DFT results

Calculations on the (111) surface of Mg2Si (space group Fm-3m) with DD-RSH-CAM, as a correction to r2SCAN yield an IP (DD-RSH-CAM) of 3.35 eV and an EA (DD-RSH-CAM) of 2.81 eV.